First-principles data

Sc6CoNi in Cmmm, #65 by PET-OMat-S (machine-learned potential) → energy relative to the I4/mmm order -1.850 meV/atom